{"compound": "InGaZnO4 in the amorphous state", "system": "O atom (bonded to 1 In and 2 Ga; 3.06 Å from the defect) at interstitial H (charge -1; as H on metal; nearest metals Ga at 1.9 Å, In at 1.9 Å, Ga at 3.2 Å, Ga at 3.2 Å and Ga at 3.4 Å)", "method": "r²SCAN", "remark": "such values missed their lab check; a learned potential made the glass; usually not the lowest form at this charge; includes a lasting rearrangement of the glass", "¹⁷O quadrupolar coupling constant C_Q [MHz]": 4.93, "quadrupolar asymmetry parameter ηQ": 0.52}